Computed values

[r2SCAN+rVV10] TaRuCu2 [I4/mmm], Mo substituting for Ru, 1 in 9: density of electronic states g(E) within roughly 0.4 eV on either side of the Fermi level = 0.414 states/eV per atom
[DFT (LDA)] Ca5Al4 intermetallic [C2/m, #12], Sn-for-Al substitution (SnAl) (next to 1 Al), 1 in 16: density of electronic states g(E) within roughly 0.4 eV on either side of the Fermi level = 0.730 states/eV per atom
[DFT (r2SCAN)] calcium zinc silicide CaZn2Si2 [I4/mmm, #139]: density of electronic states g(E) within roughly 0.2 eV on either side of the Fermi level = 0.171 states/eV per atom
[N12-SX] ordered BaScAuTe2.5Se0.5 [Pm, #6] (remark: doubtful: it includes the strain energy of another functional's geometry): BaScAuTe3–BaScAuSe3 mixing energy (P21/m endmembers as reference) = 4.264 meV atom⁻¹
[r2SCAN+D3(BJ)] Pd2GeO6 [C2/m, #12], atomically thin sheet, 2 layers: conduction-band effective mass = 1.15 m_e
[hybrid DFT (HSE06)] gallium aluminum phosphide GaAl2P3 [Cmc21, #36]: ΔHf = -0.66 eV per atom
[HISS] Na3SbO4 [P4122]: calculated bandgap = 5.14 eV
[vdW-DF3-opt1] Sc2CF2 [P-3m1, #164], atomically thin sheet, 2 layers: electron affinity = 4.16 eV